| Crystal | Symmetry | Case | Method | Remark | Result |
|---|---|---|---|---|---|
| tetragonal Ir<sub>2</sub>CuZn | P4mm, No. 99 | neutral Zn<sub>Ir</sub> (next to 8 Ir and 4 Zn), 32-atom supercell | PBEsol | - | density of states within about 0.4 eV of the Fermi level 0.672 states/eV per atom |
| monoclinic Mg<sub>4</sub>In<sub>3</sub>Ga<sub>2</sub> | C2/m, No. 12 | neutral In<sub>Mg</sub> (next to 1 Ga, 7 In and 4 Mg), pure-element reservoirs, 36-atom supercell | HSE06 | doubtful: it includes the strain energy of another functional's geometry | defect formation energy 0.31 eV |
| monoclinic SrZn<sub>2</sub>F<sub>6</sub> | C2/m, No. 12 | - | r2SCAN | - | volume 14.6 Å³/atom |
| Cu4TiTe4 | I-42m | P substituting for Te, 1 in 16 | HSE06 | doubtful: a missing or small moment may come from starting with too little spin, or none | calculated widest gap near the Fermi level 1.357 eV; calculated gap between filled and empty levels 0.000 eV |